First-principles data

DFT-LDA gives neutral Ni on the Zr site (Ni_Zr) in monoclinic ZrNi3Ge2Si2 in Pm (calculated in a cell of 32 atoms) an electronic density of states near the Fermi level (within about 0.4 eV) of 0.496 states/eV per atom.
HSE12 gives Cr substituting for Mn (Cr_Mn) in cubic MnCo2 in Fd-3m (1/8 substitution) an electronic density of states near the Fermi level (within about 0.4 eV) of 0.308 states/eV per atom, a spin polarisation near the Fermi level of -25.38 %, a net spin magnetisation per cell of 65.8 μ_B and a maximum site-projected spin moment of 4.251 μ_B.
GGA-PBEsol gives a neutral interstitial O atom (O_i) in orthorhombic RuRh3Al4 in Pmmm (calculated in a cell of 32 atoms) an electronic density of states near the Fermi level (within about 0.4 eV) of 0.268 states/eV per atom.
r2SCAN+SOC gives a neutral C vacancy (site 1 of 6) in Al4HfZr2C6 in R3m (52-atom cell) an electronic density of states near the Fermi level (within about 0.4 eV) of 0.079 states/eV per atom.
GAM gives a neutral vacancy on the Mo sublattice (V_Mo) (next to 8 Ge and 2 Si) in monoclinic Mo2SiGe3 in Cm (calculated in a cell of 36 atoms) an electronic density of states near the Fermi level (within about 0.4 eV) of 0.189 states/eV per atom.
DFT-LDA predicts that tetragonal Li4Ag3 in I4/mmm has an electronic density of states near the Fermi level (within about 0.4 eV) of 0.317 states/eV per atom.
DFT-LDA gives Pd substituting for Al (Pd_Al) in D03 Cu3Al (Pd doping level: 12.5%) an electronic density of states near the Fermi level (within about 0.4 eV) of 0.272 states/eV per atom.
vdW-DF2 predicts that Co substituting for Pd (Co_Pd) (next to 8 Pd and 4 Sc) in tetragonal ScHfPd6 in P4/mmm (1/24 substitution) (remark: doubtful) has an electronic density of states near the Fermi level (within about 0.4 eV) of 0.342 states/eV per atom.
GGA-PBEsol gives a neutral vacancy on the Te sublattice (V_Te) in trigonal Mn3Si2Te6 in P-31c (calculated in a cell of 44 atoms) (remark: not the ground state; doubtful: the moment doesn't fit the electron count, so bands are partly filled on this k-mesh) an electronic density of states near the Fermi level (within about 0.4 eV) of 0.543 states/eV per atom, a spin polarisation near the Fermi level of -14.76 %, a net spin magnetisation per cell of 50.5 μ_B and a maximum site-projected spin moment of 4.135 μ_B.
WC gives Pb substituting for Al (Pb_Al) in B8 AlAs (1/18 substitution) an electronic density of states near the Fermi level (within about 0.4 eV) of 0.243 states/eV per atom.
r2SCAN meta-GGA gives a neutral Pt vacancy (site 3 of 5) in TaFePt14 in P4/mmm (32-atom cell) an electronic density of states near the Fermi level (within about 0.4 eV) of 0.987 states/eV per atom, a spin polarisation near the Fermi level of -5.15 % and a maximum site-projected spin moment of 3.580 μ_B.
HSE06 hybrid DFT gives Co substituting for Cu (next to 8 Al and 2 Ru) in RuIrCu2Al8 in P422 (1 in 8) an electronic density of states near the Fermi level (within about 0.4 eV) of 0.310 states/eV per atom.